a-InGaZnO$_4$ obtained at a quenching rate of 3 K ps⁻¹, Ga atom (bonded to 4 O; to 5 O without the defect; 2.10 Å from the defect) at an O vacancy (charge 0; the missing O was bonded to 2 Ga and 1 Zn; nearest metals Ga at 1.4 Å, Zn at 1.4 Å, Ga at 2.1 Å, Zn at 3.5 Å and Zn at 3.6 Å) / LAK on r2SCAN geometries (remark: such values missed their lab check; a learned potential made the glass) / C_Q (e²qQ/h) of ⁷¹Ga -24.8 MHz
pristine C54-TiSi$_2$(001), reaction Ru(chd)(CO)3 → Ru(chd)(CO)2* + CO* (with further changes of bonds; Ru(chd)(CO)3 = tricarbonyl(1,3-cyclohexadiene)ruthenium), lateral cell area: 1.57 nm² / rev-vdW-DF2//r2SCAN+rVV10 (remark: r2SCAN+rVV10 missed its lab check on barriers; other bonds change too; the slab has a lower form) / apparent barrier (transition state vs. separated reactants) -2.25 eV
gaseous GaCl(OiPr), name: chloro(isopropoxo)gallium / r2SCAN-D4//ωB97X-D3(BJ) (remark: not checked against measurements; the ion is at best metastable) / IE_ad 7.52 eV
amorphous Ga-Zn mixed oxide with a molar Ga-to-Zn ratio of 1:1, Zn atom (neighbours O at 1.90, 1.94, 2.02 and 2.15 Å; nearest metal Ga at 3.05 Å; 6.2 Å from the defect) at an O vacancy holding one H (charge 0; as H on metal; the missing O was bonded to 1 Ga and 3 Zn; nearest metals Zn at 1.7 Å, Zn at 2.0 Å, Ga at 2.2 Å, Zn at 2.3 Å and Ga at 3.3 Å) / HSE06 on r2SCAN geometries (remark: not checked against measurements; a learned potential made the glass; the isotropic part lacks core polarization; this form is never the stable one in HSE06) / ⁶⁷Zn isotropic hf coupling 18.2 MHz / smallest-magnitude principal value of the ⁶⁷Zn hyperfine tensor 17.4 MHz / intermediate-magnitude ⁶⁷Zn A-tensor principal component 17.7 MHz / ⁶⁷Zn hyperfine coupling A$_{zz}$ (largest-magnitude principal value) 19.5 MHz
MgO (magnesium oxide), $\mathrm{Ti_{Mg}}$ center, most favourable atomic arrangement for each defect charge / hybrid DFT (HSE06) (remark: the supercell may bias an open shell's anisotropy; not checked against measurements) / strain derivative of the formation energy in charge state 0 under tensile biaxial strain in the (001) plane -53 meV/% / strain coefficient of the formation energy for uniaxial stress along [110], tension positive, charge state q = 0 -25 meV/%
H$_2$O on hydroxylated β-Ga$_2$O$_3$(010) with 5.8 nm⁻² terminal and 5.8 nm⁻² bridging OH, molecular adsorption, coverage 0.73 nm⁻² / RPA+rSE@PBEsol//r2SCAN+rVV10 (remark: not checked against measurements) / E$_{ads}$ (negative for stable adsorption) -0.93 eV
amorphous In-Zn mixed oxide with a molar In-to-Zn ratio of 2:1, In atom (neighbours O at 2.02, 2.08, 2.16 and 2.18 Å; H at 1.85 Å; nearest metal In at 3.17 Å; 1.85 Å from the defect) at an O vacancy holding one H (charge -1; as H on metal; the missing O was bonded to 3 In; nearest metals In at 1.5 Å, In at 2.1 Å, In at 2.4 Å, Zn at 2.4 Å and In at 3.6 Å) / LAK on r2SCAN geometries (remark: such values missed their lab check, which had only other elements; a learned potential made the glass; it may ionize in a larger cell; metals trap two of the electrons, and in HSE06 such forms are almost never as stable as charge +1; includes a lasting rearrangement of the glass) / C_Q(¹¹⁵In) 216 MHz / η$_Q$ 0.71
Ag (silver) (space group No. 225), Se solute atom at an Ag lattice site, coherent TB on (111),, bulk site taken as the zero of energy / r2SCAN (VASP) (remark: not checked against measurements) / E$_{seg}$ (hexagonal stacking, 0.0 Å from the fault midplane) -0.026 eV / relative energy of the site with local cubic stacking at a distance of 2.4 Å from the middle of the fault -0.025 eV / relative energy of the site with local cubic stacking at a distance of 4.8 Å from the middle of the fault -0.001 eV
gas-phase silylation TS for BBr$_3$ + SiH$_4$ → BBr$_2$SiH$_3$ + HBr, via the spin-singlet route / ωB97X-D3(BJ) / abs(ν$_{imag}$) 701 cm⁻¹ / B–H distance for the extra bond between the two reactants 1.44 angstrom / B-H MBO (additional reactant–reactant bond) 0.23 / total Hirshfeld charge of the reactant 1 fragment -0.14 e
dissociation of adsorbed CHCHC(CHC)CHC into adsorbed CCHC(CHC)CHC and H on Ni(111) / optB88-vdW//rev-vdW-DF2 (remark: the same calculation in rev-vdW-DF2 missed its lab check) / activation energy from the adsorbed reactant 0.64 eV
added hydrogen atom in amorphous W$_2$N, single cell, highest saddle point on the lowest-barrier percolation path, W neighbors at 1.77, 1.83 and 1.86 Å, no ZPE correction / DFT (r2SCAN) (remark: not checked against measurements; the glass itself settled at a site, which makes this unsure; for H in metallic glasses such barriers are mostly above the measured ones; a learned potential made the glass) / activation barrier for diffusion 1.54 eV
Al,Nb-codoped polar orthorhombic HfO$_2$ (Pca2₁) with 6.25% Al and 6.25% Nb on the cation sites, zero stress, one Hf$_{28}$Al$_2$Nb$_2$O$_{64}$ SQS supercell, coherent switching path through the t-phase / HSE06 on r2SCAN+rVV10 geometries (remark: not checked against measurements; the tetragonal structure is distorted) / energy barrier to polarisation reversal, ΔE$_b$ 38.1 meV per formula unit
gaseous RuI(CO)⁺, triplet, cation of: carbonyliodoruthenium / ωB97M-V//ωB97X-D3(BJ) (remark: the singlet is spin-contaminated, so the true gap is probably about twice this) / singlet–triplet splitting ΔE$_{ST}$ (singlet minus triplet, no ZPE) 0.27 eV
the transition state of the gas-phase silylation TaF5 + SiHCl3 → Ta(SiCl3)F4 + HF, singlet path / ωB97X-D3(BJ) / abs(ν$_{imag}$) 306 cm⁻¹ / Ta–Cl distance for the extra bond between the two reactants 2.72 angstrom / Ta-Cl MBO (additional reactant–reactant bond) 0.33 / total Hirshfeld charge of the reactant 1 fragment -0.13 e
Si(100)-(2×1) with F-saturated dimers (1 F on each dimer Si), one impact of a neutral 25 eV Ar atom, incident along the normal, aimed at a point 0.1 Å from the middle of the widest gap between the top atoms, on a line that passes 1.89 Å from Si 1.2 Å below the top and 0.15 Å from Si 2.5 Å below the top, slab at 0 K, depths below the host's highest atom, negative above it / r2SCAN molecular dynamics (remark: one trajectory, not a mean) / instantaneous slab kinetic energy (t = 1.2 fs) 0.00 eV / instantaneous slab kinetic energy (t = 7.1 fs) 0.00 eV / instantaneous slab kinetic energy (t = 13 fs) 0.00 eV / instantaneous slab kinetic energy (t = 18.9 fs) 0.01 eV / instantaneous slab kinetic energy (t = 24.9 fs) 0.02 eV / instantaneous slab kinetic energy (t = 31 fs) 0.06 eV
α-cristobalite SiO$_2$(101) slab terminated by 2.4 Me3SiO and 2.4 OH groups per nm² of surface, Cl atom (bonded to Zr; accepting an H bond from O; one of 4 alike) of intact adsorbed ZrCl4, coverage = 0.61/nm2 / PBEsol ΔSCF on r2SCAN+rVV10 geometries (remark: its lab check passed, but had no case like this; one of several forms of this termination) / Cl 2p3/2 XPS binding energy referred to the vacuum level of the surface before adsorption and calibrated to a single measured peak 204.02 eV
one phosphorus atom incorporated on the silicon sublattice of NiSi at 4.9 Å below the Ni/Si-terminated (111) face, axis convention b < a < c / RPBE on rescaled rev-vdW-DF2 geometries (remark: the same calculation in rev-vdW-DF2 missed its lab check on pure metals) / P-on-Si defect formation energy E$_f$ (chemical potentials: gas-phase PH$_3$ − 3/2 H$_2$ for P, elemental solid for Si) 0.33 eV
polar orthorhombic (Pca21) ZrO2 with S on 3.12% of the anion sites, stress-free, Zr32O62S2 cell / DFT (r2SCAN) (remark: not checked against measurements) / Hill bulk modulus, B$_H$ 195 GPa / G$_{VRH}$ 98 GPa
amorphous In-Ga-Zn oxide (In:Ga:Zn = 3:1:2), Zn atom (bonded to 5 O; to 4 O without the defect; 3.11 Å from the defect) at interstitial H (charge -1; as a hydroxyl; nearest metals Ga at 2.4 Å, In at 2.6 Å, Zn at 2.7 Å, In at 2.7 Å and In at 2.9 Å) / DFT (r2SCAN) (remark: such values missed their lab check; a learned potential made the glass; metals trap two of the electrons, and in HSE06 such forms are almost never as stable as charge +1; includes a lasting rearrangement of the glass) / zinc-67 quadrupolar coupling C_Q 22.7 MHz / η$_Q$ 0.38
GaAs (gallium arsenide), $\mathrm{Cl_{As}}$ center, charge state +2, free-carrier scattering neglected / HSE06 (partly with r2SCAN force constants) + T-matrix and Boltzmann transport (remark: the same calculation in r2SCAN missed its lab check on dopants that give free carriers; the defect's scattering is probably a little low; rough, as a distortion around the defect is nearly unstable) / defect concentration giving Δκ$_L$/κ$_L$,0 = −10% at 300 K 2.9e+18 cm^-3 / defect concentration giving Δκ$_L$/κ$_L$,0 = −50% at 300 K 6.3e+19 cm^-3
the aqueous equilibrium [Cu(H2O)4]⁺ + C2H7NO ⇌ [Cu(C2H7NO)(H2O)2]⁺ + 2 H2O, ligand, in any protonation state: ethanolamine / LC-ωPBE-D3(BJ)/SMD//B3LYP-D4 with no outer waters (remark: the same calculation in ωB97M-V/SMD missed its lab check; the method's mean absolute error on like measurements is 8.8 log units) / lg K for complex formation at 25 °C 8.2
bare Ru(0001), reaction PC4H11O3* + PC4H10O3* → P2C8H19O5* + H2O* at a full inhibitor layer of butylphosphonic acid (bound by BuPO3H2 → PC4H10O3* + ½ H2; 5.7 per nm²), 1.57 nm² cell / RPBE//r2SCAN+rVV10 (remark: r2SCAN+rVV10 missed its lab check on layers' densities and losses; other bonds change too; the products may lie far above their lowest places) / ΔE$_{rxn}$ (adsorbed products) 1.42 eV
Ta2C (space group P-3m1), Ag on Ta's site, rich limits set by the pure elements or spontaneous vacancies, ignoring other compounds / PBEsol on r2SCAN geometries (remark: not checked against measurements) / solution energy of Ag under Ta-rich conditions, relative to bulk Ag 3.88 eV / solution energy of Ag under C-rich conditions, relative to bulk Ag 2.88 eV
the product complex of the gas-phase ligand exchange TaF5 + Al(CH3)3 → Ta(CH3)F4 + Al(CH3)2F, singlet / ωB97X-D3(BJ) / entropy change from the isolated reactants at 298 K and 1 bar -165.7 J/(mol K) / F–Al distance for the extra bond between the two reactants 1.85 angstrom / F-Al MBO (additional reactant–reactant bond) 0.53 / total Hirshfeld charge of the reactant 1 fragment -0.03 e
gaseous Ni(NMe2)⁻, triplet, anion of: (dimethylamido)nickel / ωB97X-D3(BJ) (remark: a ground state's spin is unsure) / zero-point energy E$_{ZP}$ 2.167 eV
gas-phase dissociative electron attachment e⁻ + pyrazine → C4H3N2 (SMILES [c]1cnccn1) + H⁻ / ωB97M-V//ωB97X-D3(BJ) (remark: not checked against measurements) / 0 K thermochemical limit for the reaction 3.86 eV
reaction of Co(tmeda)Cl$_2$* with AlI$_3$* to form Co(tmeda)Cl* and AlClI$_3$* on Al/Co-terminated CoAl(110), tmeda: tetramethylethylenediamine / harmonic transition-state theory on rev-vdW-DF2 (remark: this method missed its lab check on barriers; only an estimate, as no saddle converged; further bonds break past the saddle) / log10 of the site-normalized backward rate constant in s⁻¹ at unit coverages, 300 °C 11.5
O vacancy with added H near the amorphous SiO$_2$/amorphous InGaZnO$_4$ interface (model 2), 1.3 Å from interface 2 on the amorphous InGaZnO$_4$ side / hybrid DFT (HSE06) (remark: one site in one model; a lower structure may be missing; the passivant doesn't stay bonded at the defect; its depth differs with its charge; not checked against measurements) / ΔE of the passivation reaction with H$_2$ molecules as reference, E$_F$ = midgap of a-InGaZnO$_4$ (ΔE < 0 exothermic) -2.47 eV
Mo (molybdenum) (space group No. 229), free-standing wire, 1.04 nm across and running along [110],, 24 atoms in one repeat length / PBEsol on rescaled r2SCAN geometries (remark: not checked against measurements) / excess energy with respect to bulk at 0 K 1.275 eV/atom / excess energy normalized by the nominal surface area at 0 K 3.43 J/m²
MoP (space group P-6m2), free-standing 0.59 nm diameter [0001] nanowire, 6 atoms per repeat, as Mo3P3 / DFT (r2SCAN) / mean change in bond length after relaxation, relative to the as-cut structure 3.3 % / greatest width of the nanowire between atomic centres 4.0 angstrom
GaN (gallium nitride), $\mathrm{N_{i}}$-$\mathrm{H_{i}}$, most favourable atomic arrangement for each defect charge / DFT (r2SCAN) (remark: not checked against measurements) / (+1/0) charge transition level above the VBM 1.20 eV / pressure coefficient of the (+1/0) charge transition level with respect to the valence band edge -4 meV/GPa / pressure coefficient of the depth of the (+1/0) charge transition level below the conduction band edge 40 meV/GPa
NiO(100) at zero adsorbate coverage, reaction Ni* + Hacnac(g) → Ni(acnac)* + H* (on O) (acnac = 4-iminopent-2-en-2-olate) at a top Ni atom (originally bonded to 5 O), lateral cell area of 1.38 nm² / HSE06-D3(BJ)//r2SCAN+rVV10 (remark: not checked against measurements) / ligand-uptake reaction energy -1.10 eV